Calculated properties

Crystal & Space group & Case & Functional & Remark & Result \\
\hline
zinc-blende InP & F-43m & vacancy of P, charge 0, spin 1/2, about D2d symmetry, nucleus: In with 3 P at 2.57 to 2.65 Å, with the most spin, mean of 4 alike & PBEsol on HSE06 geometries & this charge is never the stable one; a mean over unlike nuclei or directions & Voronoi spin population of the atom 0.109 electrons \\
surface dissociation step CH$_2$OH* + * → HCHO* + H* on Ni/Si-terminated NiSi(111) & - & - & RPBE//rev-vdW-DF2 & not checked against measurements & reaction energy with each species adsorbed separately -1.00 eV \\
a-SiO$_2$, surface OH number density = 4.1 per nm² & - & etch step (*O)2Si(OH)2 + HF(g) → (*O)SiF(OH)2 + *OH (HF breaking the Si-O back bond), site with one Si atom initially bonded to four O atoms (1.60, 1.63, 1.64, 1.64 Å), 1.45 nm² surface cell & HSE06-D3(BJ)//r²SCAN+rVV10 & r2SCAN+rVV10 missed its lab check on barriers; one patch of a glass that a learned potential made; one site of one small amorphous model; the surface is metastable, as it has a lower form & energy barrier from the adsorbed state 1.15 eV; transition state energy with respect to the separated reactants 0.57 eV \\
clean α-Al$_2$O$_3$(0001) & - & surface O atom (bonded to 3 Al, and to Si of the adsorbate; 0.1 Å above the adsorbate-free surface's top heavy atom) beside the adsorbed product of the step SiMe3Cl → SiMe3* + Cl*, coverage = 0.73/nm2 & r²SCAN ΔSCF on r²SCAN+rVV10 geometries & its lab check passed, but had no case like this; the product may have lower forms & binding energy E$_b$ of the oxygen 1s level with respect to the vacuum level of the surface without adsorbates (calibrated to one measured line) 536.83 eV; XPS chemical shift of O 1s from the substrate component 1.49 eV; initial-state component of the O 1s binding energy shift with respect to the substrate line 1.34 eV; screening component of the substrate-referenced oxygen 1s binding-energy shift 0.15 eV \\
rutile-type TiO$_2$ with 4 Ga and 4 Sb substituted on the Ti sublattice per 8-formula-unit cell & - & space group P$\bar{4}$21m, lowest-energy configuration sampled, fully relaxed at zero pressure & PBEsol & not checked against measurements & lowest zone-center optical phonon frequency of the 24-atom cell without LO-TO splitting 110 cm-1; maximum optical phonon frequency at Γ (24-atom cell, LO–TO splitting neglected) 764 cm-1 \\
Σ9 (771)/(-5-57)[1-10] asymmetric tilt grain boundary in diamond-cubic C & - & - & PBEsol & not checked against measurements; a lower structure may exist & interfacial work of separation 7.61 J/m2 \\
Si:ZrO$_2$ in the antipolar Pbca phase, 6.25 cation% Si & - & in-plane lattice fixed to the polar phase's (001) plane at -3% biaxial strain, most stable orientation of this phase, one Zr$_{30}$Si$_2$O$_{64}$ special quasirandom structure & HSE06 on r²SCAN+rVV10 geometries & not checked against measurements & total energy relative to the ferroelectric orthorhombic (Pca2_1) film -10.4 meV per formula unit \\
the gas-phase dissociative ionization e⁻ + SiCpMe → SiCp⁺ + CH3 + 2 e⁻ & - & - & r²SCAN-D4//ωB97X-D3(BJ) & not checked against measurements & thermodynamic threshold (T = 0 K) 7.79 eV \\
Al(CH$_3$CH(CH$_2$)CH$_3$)2(Me-amd) on Al/Rh-terminated RhAl(110) & - & Me-amd: N,N'-dimethylacetamidinate & rev-vdW-DF2 & - & maximum C–C bond distance in the adsorbate 1.54 Å; d(C–H) in the adsorbate 1.15 Å; d(Al–N) in the adsorbate 2.11 Å; longest C-N bond length in the adsorbate 1.48 Å \\
wurtzite-type CoO(0001) surface with a bridging OH coverage of 5.7 nm⁻² (model of the native oxide of Co) & - & reaction Ru(EtCp)2 → C14H17Ru* + H* (by C-H scission, and then H2O leaves to the gas; Ru(EtCp)2 = bis(ethylcyclopentadienyl)ruthenium) at a full inhibitor layer of acetylacetone (enol) (bound by Hacac + OH* → C5H7O2* + H2O; 2.8 per nm²), less one molecule per cell,, in-plane cell area 1.40 nm², pressure of the gas 10 Pa & transition-state theory on r²SCAN+rVV10 & not checked against measurements; an unconfirmed saddle; with estimated vibrations & log₁₀ of the net reaction rate per surface site (s⁻¹) at 150 °C, side reactions ignored -10.3; log₁₀ of the net reaction rate per surface site (s⁻¹) at 250 °C, side reactions ignored -7.7; log₁₀ of the net reaction rate per surface site (s⁻¹) at 350 °C, side reactions ignored -6.0 \\
Pca2₁ ZrO$_2$ with 3.12% Si on the cation sites & - & stress-free, one Zr$_{31}$SiO$_{64}$ SQS, monodomain, 1 = long axis, 3 = polarization direction with fluorite as the nonpolar reference & r²SCAN+rVV10 & not checked against measurements & stiffness matrix element C11 332 GPa; stiffness matrix element C22 365 GPa; stiffness matrix element C33 372 GPa; stiffness matrix element C23 122 GPa; stiffness matrix element C13 100 GPa; stiffness matrix element C12 123 GPa \\
Si–O bond-breaking reaction of the SiO$_2$ model cluster Si(OH)$_3$-OSi(OH)$_3$ with HF and HCl in water & - & with 3 extra water molecules treated explicitly, 1 mol L⁻¹ preassembled etchant, via an associative pathway & PBE0-D3(BJ)/SMD//B3LYP-D4 & this method missed its lab check & reactant-complex free energy at 25 °C, referenced to the free reactants 3.6 kJ/mol; Gibbs free energy of the first transition state (Si-F bond formation and H transfer) relative to the separated reactants at 25 °C 49.5 kJ/mol; relative free energy ΔG of the adduct IM1 at 25 °C (separated reactants taken as zero) 26.6 kJ/mol; Gibbs free energy change from the separated reactants to the second intermediate, an adduct, at 25 °C 21.8 kJ/mol; Gibbs free energy of TS3 (Si-O bond cleavage) relative to the separated reactants at 25 °C 27.7 kJ/mol; product-complex free energy at 25 °C, referenced to the free reactants -3.5 kJ/mol \\
otherwise bare Si(001)-(2×1) & - & reaction SiH2Cl* → SiHCl* + H* (decomposition of an adsorbed fragment; the group's H moves to a surface Si atom that is bonded to its site, and its Si atom bonds to a surface Si atom that is bonded to its site) at neighbouring atoms of two dimers in one row (Si-SiH2Cl and Si-Cl), 2.36 nm² slab cell & transition-state theory on RPBE//r²SCAN+rVV10 & r2SCAN+rVV10 missed its lab check on barriers; a bare dimer is flat rather than buckled in some state & log k (base 10, s⁻¹), 400 °C 8.2; log k (base 10, s⁻¹), 600 °C 9.2; log k (base 10, s⁻¹), 800 °C 9.8; log k (base 10, s⁻¹), 1000 °C 10.3 \\
aqueous complexation reaction [CrF$_2$(H$_2$O)$_4$]⁺ + F⁻ = [CrF$_3$(H$_2$O)$_3$]⁰ + H$_2$O & - & - & ωB97M-V/C-PCM//B3LYP-D4 with no outer waters & the same calculation in ωB97M-V/SMD missed its lab check; a structure keeps a stray imaginary mode & common logarithm of the equilibrium binding constant at 25 °C 18.9 \\
amorphous In-Zn oxide (In:Zn = 1:2) & - & Zn atom (bonded to 4 O; 3.26 Å from the defect) at an O vacancy holding one H (charge +1; as H on metal; the missing O was bonded to 2 In and 2 Zn; nearest metals Zn at 2.0 Å, Zn at 2.1 Å, In at 2.1 Å, In at 2.4 Å and Zn at 3.4 Å) & HSE06 on r²SCAN geometries & such values missed their lab check; a learned potential made the glass & ⁶⁷Zn quadrupolar coupling constant C_Q 22.8 MHz \\
(111) face of bare copper & - & ordered monolayer of the phosphonic acid C10H6F17O3P (R-PO(OH)2 → RPO3H* + ½ H2, R = 1H,1H,2H,2H-perfluorodecyl), surface density 3.04 molecules per nm², 1 in each cell & r²SCAN+rVV10 on rev-vdW-DF2 geometries & this kind of calculation missed its lab check; such changes were mostly too negative & work function difference (coated minus uncoated) 0.11 eV \\
reaction Ru(CH2CHCHCH2)(PhEt)(g) + 8 CH3OH(g) → Ru(s) + 8 CO(g) + 12 CH4(g) & - & PhEt: ethylbenzene & r²SCAN+rVV10//rev-vdW-DF2 & this method missed its lab check, putting depositions too far uphill & electronic energy change of the reaction, ΔE -0.27 eV; Δ$_r$G at 200 °C, p$_i$ = 1 bar for every gas -8.78 eV; Δ$_r$G at 300 °C, p$_i$ = 1 bar for every gas -10.30 eV; Δ$_r$G at 400 °C, p$_i$ = 1 bar for every gas -11.81 eV \\
orthorhombic Pca2_1 Hf$_{0.5}$Zr$_{0.5}$O$_2$ with Y and Sc on 3.12% and 3.12% of the cation sites and compensating V_O on 1.56% of the O sites & - & unstressed, one Hf$_{15}$Zr$_{15}$YScO$_{63}$ SQS, uniform polarization inversion, polar → tetragonal → reversed polar & r²SCAN & not checked against measurements & polarization switching barrier 47.9 meV per formula unit; total energy change on polarization reversal with the dopant configuration frozen 10.2 meV per formula unit; P$_s$ = ΔP/2 along the c axis 48.0 μC cm⁻² \\
an O vacancy with added 2 H near the interface of amorphous Al2O3 on amorphous InGaZnO4 & - & 2.5 Å into the amorphous InGaZnO4 from interface 2 & HSE06 & one site in one model; includes a wider rearrangement of the stack; not checked against measurements & binding energy of 2 H relative to free atoms (positive = bound), with the Fermi level at the conduction band minimum of amorphous InGaZnO$_4$ 5.45 eV \\
TaN & No. 187 & WC-type phase, biaxial tension in (11$\bar{2}$0), ε$_{xx}$ = ε$_{yy}$, σ$_{zz}$ = 0, z normal to the plane & RPBE & - & mean in-plane Cauchy stress at a biaxial strain of 0.8% 5.72 GPa; mean in-plane Cauchy stress at a biaxial strain of 2% 13.8 GPa; mean in-plane Cauchy stress at a biaxial strain of 4% 25.5 GPa; mean in-plane Cauchy stress at a biaxial strain of 6% 34.7 GPa; mean in-plane Cauchy stress at a biaxial strain of 8% 41.4 GPa; mean in-plane Cauchy stress at a biaxial strain of 10% 45.5 GPa \\
CH$_3$CCH/C49-TiSi$_2$(021) (Si-terminated, a < c < b) & - & - & detailed balance with unit sticking on r²SCAN+rVV10//rev-vdW-DF2 & the same calculation in rev-vdW-DF2 missed its lab check on binding energies & base-10 logarithm of the desorption rate constant in s⁻¹ at 200 °C -7.2; base-10 logarithm of the desorption rate constant in s⁻¹ at 300 °C -2.9; base-10 logarithm of the desorption rate constant in s⁻¹ at 400 °C 0.2 \\
amorphous InGaZnO4 & - & O atom (bonded to 1 In, 2 Ga and 1 Zn; 3.18 Å from the defect) at interstitial H (charge +1; as a hydroxyl; nearest metals In at 2.3 Å, Ga at 2.4 Å, In at 2.5 Å, Ga at 2.6 Å and Ga at 2.9 Å) & r²SCAN & not checked against measurements; a learned potential made the glass; without the cell's charged background, about 0.2 eV higher per unit of positive charge; with the core hole its sign may differ & O 1s binding energy shift in the initial-state approximation, relative to the O mean in the pristine film -0.07 eV; initial-state O 1s core-level binding energy shift relative to the same atom in the defect-free structure -0.01 eV \\
gaseous MoCp(NO) & - & name: (cyclopentadienyl)(nitrosyl)molybdenum & binary-encounter-Bethe (BEB) theory on Hartree-Fock orbitals with an ωB97M-V threshold & not checked against measurements; its ionization threshold is unsure; Hartree-Fock's electronic state may differ from DFT's; a ground state's spin is unsure; spin-contaminated & electron-impact total ionization cross section (TICS) at 8 eV 0.207 Å²; electron-impact total ionization cross section (TICS) at 10 eV 0.593 Å²; electron-impact total ionization cross section (TICS) at 12 eV 1.69 Å²; electron-impact total ionization cross section (TICS) at 15 eV 3.39 Å²; electron-impact total ionization cross section (TICS) at 20 eV 6.85 Å²; electron-impact total ionization cross section (TICS) at 30 eV 12.2 Å² \\
monoclinic ZrO2 & P21/c & Hg on Zr's site, net spin 0 μB at charge 0 and 1 μB at charge -1, in a metastable form at charge -1 & HSE06 + one-dimensional multiphonon theory & one charge is never the lowest (negative U); near or past the s-wave limit, so it only shows fast capture; such values missed their lab check badly, and real capture can be far faster & electron capture cross-section σ$_n$ at 300 K via direct multiphonon emission, defect charge q = 0 before capture 5.5e-14 cm²; electron capture cross-section σ$_n$ at 150 K via direct multiphonon emission, defect charge q = 0 before capture 8.8e-14 cm²; electron capture cross-section σ$_n$ at 450 K via direct multiphonon emission, defect charge q = 0 before capture 3.9e-14 cm²; electron capture coefficient C$_n$ at 300 K by direct multiphonon capture, initial charge state 0 3.7e-07 cm³/s; activation energy of the electron capture cross-section near 300 K, charge state 0 -0.02 eV \\
Cu substituting for Al at the Al$_3$Sc(111)/N-terminated TiN(111) coincidence interface & - & one impurity atom per 0.87 nm², near-coincidence match of 1:4 surface cells, in-plane rotation 0°, misfit accommodated by straining TiN -3.4% and -3.4% & r²SCAN & not checked against measurements; an idealized interface, with no sites tried inside the TiN; the conductor would break within itself first & bulk-to-free-surface segregation energy of a substitutional solute, bulk Al$_3$Sc to Al$_3$Sc fracture surface (negative ⇒ segregation favoured) 0.48 eV \\
β-Si$_3$N$_4$(0001) surface terminated with 6.0 Si-H and 6.0 NH groups per nm² & - & reaction Si-H* + aniline → Si-NHPh* + H2, lateral cell area: 1.50 nm² & r²SCAN+rVV10 & this method missed its lab check on barriers & reaction barrier from the adsorbed state 2.32 eV; E$_{TS}$ relative to the separated reactants 1.69 eV \\
aqueous oxidation of the Si-Si bond of SiH2(OH)-Si(SiH3)(GeH3)2 (a cluster model of SiGe) by HO2⁻ & - & stepwise oxidation mechanism, 3 additional explicit waters, etchant concentration 1 mol/L & ωB97M-V/SMD//B3LYP-D4 & this method missed its lab check & Gibbs free energy barrier at 25 °C (largest rise from the reactants or any preceding minimum) 27.9 kJ/mol; common logarithm of the transition-state theory (TST) rate per bond per second in 1 molar etchant at 25 °C 7.9; common logarithm of the per-bond second-order rate constant k$_2$ in L mol⁻¹ s⁻¹ (Eyring theory, 25 °C, infinite dilution) 8.9 \\
C$_2$H$_6$ on clean Cu$_2$O(111) & - & intact molecule, surface coverage 0.81 nm^-2 & HSE06-D3//r²SCAN+rVV10 & - & E$_{slab}$+ads − E$_{slab}$ − E$_{ads}$,free -0.57 eV \\
alpha-quartz GeO$_2$ & - & B interstitial & r²SCAN & - & boron Bader net charge at a total defect charge of +3 2.44 e; boron Bader net charge at a total defect charge of -1 1.79 e \\
IrAl & No. 221 & unsupported (110) film with a thickness of 0.21 nm, made, thickness of 1 atomic plane & PBEsol on rescaled r²SCAN geometries & - & density of states at the Fermi level 1.21 states/(eV atom) \\
gas-phase dissociative ionization e⁻ + GeCl3(OtBu) → GeCl2(OtBu)⁺ + Cl + 2 e⁻ & - & - & B2GP-PLYP-D3(BJ)//ωB97X-D3(BJ) & not checked against measurements & thermodynamic threshold (T = 0 K) 11.48 eV \\
amorphous In-Ga oxide (In:Ga = 2:1) & - & O atom (bonded to 4 In at 2.12 to 2.28 Å), defect-free, quenched sample 1 & HSE06 on r²SCAN geometries & such values missed their lab check; a learned potential made the glass & electric quadrupole coupling constant C_Q of the O-17 nucleus 1.70 MHz \\